harmonic transition-state theory on optB88-vdW//rev-vdW-DF2 run on ZnI₂(ads) → ZnI(ads) + I(ads) on the Mo(110) surface (remark: the same calculation in rev-vdW-DF2 missed its lab check on barriers; a bond is so stretched that an adsorbate may be little more than its pieces; the barrier may be far too high, as the path may not begin at the reactant's lowest pose; the path may not begin at the reactant's pose; no saddle, as the path falls straight to the products) finished: base-10 logarithm of the forward reaction rate constant in s⁻¹ at 200 °C = 4.5, base-10 logarithm of the forward reaction rate constant in s⁻¹ at 300 °C = 5.8, base-10 logarithm of the forward reaction rate constant in s⁻¹ at 400 °C = 6.7, log10 of the backward rate constant in site⁻¹ s⁻¹ at 300 °C and unit coverages = 2.3
harmonic transition-state theory on optB88-vdW//rev-vdW-DF2 run on reaction Ru(acac)* + O* → Ru(CH3C(O)CHC(CH2)O)* + OH* on Ru(10-15), acac: acetylacetonate (remark: the same calculation in rev-vdW-DF2 missed its lab check on barriers) finished: log10 of the forward reaction rate per site in s⁻¹ at unit coverages and 200 °C = -2.3, log10 of the forward reaction rate per site in s⁻¹ at unit coverages and 300 °C = 0.2, log10 of the forward reaction rate per site in s⁻¹ at unit coverages and 400 °C = 2.0, log10 of the backward rate constant in site⁻¹ s⁻¹ at 300 °C and unit coverages = -1.7
harmonic transition-state theory on RPBE//rev-vdW-DF2 run on surface reaction BH₃(ads) + Cl(ads) → BH₂(ads) + HCl(ads) on Rh(211) (remark: probably too high; no saddle, and the path may rise further; a reactant or product has no intact minimum) finished: log10 of the forward reaction rate per site in s⁻¹ at unit coverages and 200 °C = -2.1, log10 of the forward reaction rate per site in s⁻¹ at unit coverages and 300 °C = 0.9, log10 of the forward reaction rate per site in s⁻¹ at unit coverages and 400 °C = 3.1
harmonic transition-state theory on optB88-vdW//rev-vdW-DF2 run on the reaction CH3C(O)O* → CH2C(O)O* + H* on Ir(111) (remark: the same calculation in rev-vdW-DF2 missed its lab check on barriers) finished: base-10 logarithm of the forward reaction rate constant in s⁻¹ at 200 °C = -1.4, base-10 logarithm of the forward reaction rate constant in s⁻¹ at 300 °C = 1.0, base-10 logarithm of the forward reaction rate constant in s⁻¹ at 400 °C = 2.7, log10 of the backward rate constant in site⁻¹ s⁻¹ at 300 °C and unit coverages = 5.3